[GGA-PBEsol] tetragonal Mn2Zr2CSn2 [I4/mmm] (remark: doubtful): MAE per atom (> 0 for easy axis) = 0.058 meV/atom